DFT results

OrbMol (a learned potential, on PBE0 structures) gives H3C-SiH3 bond activation by insertion of GeHBr a ΔE‡ for insertion of 100.47 kJ mol⁻¹, a product energy relative to separated reactants of -111.90 kJ mol⁻¹ and a singlet–triplet splitting of the attacking species of 156.26 kJ mol⁻¹. CCSD(T) at the basis limit gives the insertion of Si(OH)(SiH3) into H3Si-SiH3 a ΔE‡ for insertion of 23.74 kJ mol⁻¹, a product energy relative to separated reactants of -178.68 kJ mol⁻¹ and a singlet–triplet splitting of the attacking species of 119.64 kJ mol⁻¹.